First-principles data

We ran HSE06-D3(BJ)//r2SCAN+rVV10 with a CCSD(T) cluster correction on the etch step (*CH2)Si(CH3)3 + HF(g) + NH3(g) → *CH3 + NH3(g) + SiF(CH3)3(g) (HF breaking the last Si-C back bond, with NH3 as the proton's relay) on hydroxylated (101) face of α-cristobalite (SiO₂) bearing 4.9 Q³ silanols per nm² (cell area 1.63 nm²) (remark: r2SCAN+rVV10 missed its lab check on barriers; a barrierless path may exist; the saddle covers only part of the step) and found that its ΔE‡ relative to the adsorbed reactants is 2.11 eV, its energy of the transition state with respect to the infinitely separated reactants is 0.72 eV and its reverse activation energy relative to the adsorbed products is 2.88 eV.
We ran RPBE//r2SCAN+rVV10 on the reaction N-AlCl2* + NH3 + NH3 → N-AlCl(NH2)* + NH3·HCl (co-reactant's ligand exchange; following N-H* + AlCl3 → N-AlCl2* + HCl; the grafted Al is bonded to one N and two NH2 of the surface) on β-Si₃N₄(0001) with mixed NH₂ (6.0 per nm²) and NH (6.0 per nm²) termination (1.50 nm² supercell) (remark: r2SCAN+rVV10 missed its lab check on barriers; other bonds change too; the saddle covers only part of the step) and found that its activation energy referenced to an intermediate is 0.64 eV, its ETS − E(separated reactants) is 0.27 eV and its ΔE‡_rev (referenced to an intermediate) is 0.51 eV.
We ran HSE06-D3(BJ)//r2SCAN+rVV10 on the etch step (*Ge)GeF3 + F(g) → *Ge• + GeF4(g) (F• breaking the last Ge-Ge back bond; once the site has reacted with 2 HF) on Ge(100)-(2×1) surface with every surface dimer terminated by one H per atom (1.28 nm² supercell) (remark: this method missed its lab check on barriers; a barrierless path may exist; its electronic state is in doubt; semilocal DFT tends to lower or remove radicals' barriers) and found that its forward activation energy, relative to the initial state (IS) is 0.14 eV, its ETS − E_separated reactants is -2.59 eV, its reverse activation energy from the adsorbed products is 0.20 eV and its maximum energy climb along the path through desorption, from any state to a later one is 0.38 eV.
We ran RPBE//r2SCAN+rVV10 on the etch step (*Si)2(*SiCl)SnCl → the surface without it + SnCl2(g) (SnCl2 leaving, with its neighbour's Cl; Sn in place of the reacting Si atom) on Si(100)-(2×1), with one Cl on each dimer atom (1.18 nm² cell) (remark: r2SCAN+rVV10 missed its lab check on barriers; a structure isn't fully relaxed; for the first to leave a perfect terrace; the saddle may be that of another motion) and found that its reaction barrier is 3.34 eV and its activation energy Ea of the reverse reaction from an intermediate is 0.25 eV.